Simulation summary

beta-Ca3N2 by r²SCAN+rVV10 => formation energy -0.98 eV per atom; vs lab value: Ca3N2 (Ia-3): formation enthalpy = -439.3 kJ/mol (single crystal, 298 K)
Rb2CuTaSe4 [Fddd] by r²SCAN+rVV10 => formation energy -1.12 eV per atom
TiMo3Mn2B4 [Amm2, orthorhombic] by r2SCAN meta-GGA => formation energy -0.57 eV per atom
BiV2O6 [P-1, triclinic] by r²SCAN+U => formation energy -2.12 eV per atom